DFT results

When C34H26 (space group P-1) (at 1 gigapascals) is calculated with HSE06+D3(BJ), the theoretical lowest direct band-gap energy E_dir is 2.532 eV.
When CH3N3O2Se (space group P-1) is calculated with rVV10, the theoretical lowest direct band-gap energy E_dir is 3.008 eV.
We ran HSE on CaTiCl6 (space group R-3) and found that its theoretical lowest direct band-gap energy E_dir is 3.384 eV and its median optical transition energy is 7.848 eV.
We ran HSE on Rb8AgAuBr6 (space group Immm) (on the lattice of Cs8AgAuBr6) and found that its theoretical lowest direct band-gap energy E_dir is 2.618 eV.
We ran GW (G₀W₀@PBEsol) on MgZnSe2 (space group R3m) (+2.4% isotropic strain within the (10-10) plane) and found that its theoretical lowest direct band-gap energy E_dir is 2.435 eV.
In experiments on SnSe (orthorhombic, Pnma), the smallest direct gap is 1.2 eV (300 K). When beta-tin selenide (space group Cmcm) is calculated with HSE06@PBE, the theoretical lowest direct band-gap energy E_dir is 0.676 eV.
We ran HSE on TiRu2Si (space group Fm-3m) (+1% uniaxial strain along [110], other dimensions held) and found that its theoretical lowest direct band-gap energy E_dir is 1.173 eV.
We ran HSEsol on NbCoSi (space group F-43m) (lattice fixed to that of MoCoSi) and found that its theoretical lowest direct band-gap energy E_dir is 1.854 eV and its maximum atom-resolved spin moment is 0.000 μ_B.
We ran DD-r2SCANH on Cs2H2Te (space group C2/c) (+2% biaxial strain in the (010) plane) and found that its theoretical lowest direct band-gap energy E_dir is 4.845 eV.
We ran HSEsol on MgZrCoIn (space group F-43m) and found that its theoretical lowest direct band-gap energy E_dir is 1.593 eV and its hole conductivity effective mass (directional harmonic mean) is 0.878 m_0.
We ran vdW-DF2 on Li2HgSiSe4 (space group I-42m) and found that its theoretical lowest direct band-gap energy E_dir is 0.872 eV.
We ran GW (G₀W₀@HSE06) on KBe4As3 (space group P4/mmm) and found that its theoretical lowest direct band-gap energy E_dir is 1.828 eV.